DFT results

Q: What does PBEsol on r2SCAN geometries give for one impact of a neutral 15 eV He atom on bare W(100) (incident along the normal, on a line that passes 0.70 Å from W at the top and 1.57 Å from W 1.5 Å below the top, slab at 0 K, at the moment of the greatest force on the projectile) (remark: not checked against measurements; one trajectory, not a mean)?
A: The potential energy relative to the slab at rest and the projectile at infinity is 9.67 eV.

Task: estimate the r2SCAN+rVV10 on r2SCAN geometries result for one impact of a neutral 6.8 eV Xe atom on bare Pt(111) (incident at 45° from the normal, on a line that passes 1.17 Å from Pt at the top and 1.94 Å from Pt at the top, slab at 0 K, at the moment of the greatest force on the projectile) (remark: not checked against measurements; one trajectory, not a mean).
Answer: potential energy relative to the slab at rest and the projectile at infinity 2.72 eV